Calculated properties

| Compound | Symmetry | Functional | Remark | Enthalpy of mixing ΔH_mix with respect to pure Fm-3m rhodium and Fm-3m ruthenium [meV/atom] |
|---|---|---|---|---|
| RuRh | P4/mmm | DFT (PBEsol) | doubtful | -5.970 |